Calculated properties

Task: estimate the r2SCAN+rVV10 result for the etch step (*Ge)(*GeH)(*Si)Si(OH) + HCl(g) → (*Ge)(*Si)SiCl(OH) + *GeH2 (HCl breaking the Si-Ge dimer bond) on OH/H-terminated Si$_{0.5}$Ge$_{0.5}$(100) (OH on Si and H on Ge in each dimer, alternating sides of the row) (Si site with initial bond lengths Si–O 1.66 Å, Si–Si 2.36 Å, Si–Ge 2.40 and 2.46 Å, cleavage of the 2.46 Å bond, 1.22 nm² surface cell) (remark: one random arrangement of the alloy).
Answer: change in the cell's outward dipole (after the step, with any gaseous product gone, from the surface before the step) -0.08 e Å